MgSnN2 [P3m1] was studied in RPBE, where its formation energy equals -0.19 eV atom⁻¹.
InBAsSb [R3m] (at 1 gigapascals) was studied in PET-OMat-S (machine-learned potential), where its V/N equals 21.5 Å³/atom.
Within DFT-PBEsol, MgSiO3 [C2/m] is found to have a computed smallest valence-to-conduction band gap at the same k-point of 4.802 eV. Experimentally, MgSiO3 (enstatite, Pbca) has a band gap of 8.8 eV (300 K, normal-incidence specular reflectance).
ZrMoN2 [P-6m2] was studied in MACE-MPA-0 (machine-learned potential), where its V/N equals 11.5 Å³/atom.